First-principles data

[HSE06 hybrid DFT] an O vacancy near the interface of amorphous ZrO2 on amorphous Al2O3, 1.1 Å into the amorphous Al2O3 from interface 2, at a site bonded to 2 Al + 1 Zr (remark: one site in one model; a metastable level; this method missed its lab check): Fermi level above the amorphous ZrO2 VBM at which charge states +1 and 0 have equal formation energy = 3.69 eV, trap level (+1/0) below EC of a-ZrO2 = 1.37 eV, Fermi level above the amorphous Al2O3 VBM at which charge states +1 and 0 have equal formation energy = 3.33 eV, trap level (+1/0) below EC of a-Al2O3 = 2.11 eV